First-principles data

α-cristobalite SiO2(101) with 4.9 single silanols per nm², reaction O-SiHCl2* + NH3 → O-SiCl2(NH2)* + H2 (co-reactant's ligand exchange; following O-H* + SiHCl3 → O-SiHCl2* + HCl; the grafted Si is bonded to one O of the surface), 1.63 nm² cell by RPBE//r²SCAN+rVV10 (remark: r2SCAN+rVV10 missed its lab check on barriers) → activation energy from the adsorbed state 1.34 eV, energy of the activated complex with the isolated reactants taken as zero 1.24 eV, reverse activation barrier E_a,r with respect to the adsorbed products 1.59 eV